Simulation summary

Task: estimate the r²SCAN result for an O atom (bonded to 2 In and 2 Zn at 1.99 to 2.19 Å) in underdense amorphous InGaZnO₄ of density 4.75 g/cm³ (defect-free, quenched sample 6) (remark: such values missed their lab check; a learned potential made the glass).
Answer: ¹⁷O quadrupolar coupling constant C_Q -2.01 MHz and electric field gradient asymmetry parameter 0.49